Computed values

According to HSE06, Mg₃Al₂Se₆ (space group #146) has a calculated largest gap near EF of 3.142 eV and a calculated energy gap between occupied and unoccupied states of 3.142 eV.
According to PBEsol, Bi2InFeO6 (space group R3) (remark: doubtful: two programs disagree under PBEsol) has a calculated largest gap near EF of 0.732 eV and a calculated energy gap between occupied and unoccupied states of 0.732 eV.
According to HSE06, nitrogen incorporated on the arsenic sublattice (N_As) (site 4 of 4) in Ga₇PAs₄Sb₂ (space group #44) (1 out of 8) has a calculated largest gap near EF of 0.558 eV and a calculated energy gap between occupied and unoccupied states of 0.558 eV.
At the r2SCAN+rVV10 level, HfS₃ (space group #11) shows a calculated largest gap near EF of 1.423 eV and a calculated energy gap between occupied and unoccupied states of 1.423 eV. In experiments on it, the optical gap is 2.8 eV (ZrSe3 type, optical absorption).
According to HSE06, Ba₂SiSSe₃ (space group #11) has a calculated largest gap near EF of 3.298 eV and a calculated energy gap between occupied and unoccupied states of 3.298 eV.
According to HSE06, lead incorporated on the sodium sublattice (Pb_Na) in NaLaNiWO₆ (space group #11) (1 out of 4) has a calculated largest gap near EF of 3.647 eV, a calculated energy gap between occupied and unoccupied states of 0.070 eV, a total magnetic moment per cell of 7 μ_B and a maximum spin magnetic moment on a single atom of 1.755 μ_B.
At the optB86b-vdW level, carbon incorporated on the oxygen sublattice (C_O) (site 1 of 2) in trirutile ZnTa₂O₆ (8.33% C doping) shows a calculated largest gap near EF of 0.446 eV and a calculated energy gap between occupied and unoccupied states of 0.446 eV. In experiments on undoped ZnTa2O6 (Pbcn), the band gap is 4.36 eV.
According to DD-RSH-CAM, a neutral O vacancy (4-fold site) in Mg2V2O7 (space group C2/m) (33-atom cell) has a calculated largest gap near EF of 5.140 eV, a calculated energy gap between occupied and unoccupied states of 5.140 eV, a total magnetic moment per cell of 2 μ_B and a maximum spin magnetic moment on a single atom of 0.815 μ_B.